Simulation summary

CHI(CN)₂ as modeled by VASP (PBE-TS) → E_lat 83.2 kJ mol⁻¹, molar volume 81.6 cm³/mol
CBrI(CH3)(CN) by our DFT code (PBE-D3) → E_lat 72.1 kJ mol⁻¹, molar volume 94.2 cm³/mol
CBrI(CN)2 by our DFT code (rVV10) → E_lat 93.7 kJ mol⁻¹, molar volume 94.8 cm³/mol
CHFBr₂ as modeled by VASP (PBE-MBD) → E_lat 35.7 kJ mol⁻¹
CHBr₂(CN) as modeled by Quantum ESPRESSO (B86bPBE-XDM) → E_lat 59.5 kJ mol⁻¹, molar volume 70.1 cm³/mol
GeHBr(CH₃)₂ as modeled by our DFT code (PBE-D3) → E_lat 61.3 kJ mol⁻¹, molar volume 81.1 cm³/mol
CH₂ClI as modeled by Quantum ESPRESSO (B86bPBE-XDM) → E_lat 53.2 kJ mol⁻¹
CHFBrI as modeled by Quantum ESPRESSO (B86bPBE-XDM) → E_lat 49.0 kJ mol⁻¹, molar volume 65.5 cm³/mol, mass density (ρ) 3.64 g cm⁻³